Computed values

Crystal & Space group & Method & ΔEf [eV per atom] \\
\hline
Ta₂Pd & P4/nmm & vdW-DF3-opt2 & -0.26 \\
Nb₄Mo & I4/m & PET-OMAD-S (machine-learned potential) & -0.06 \\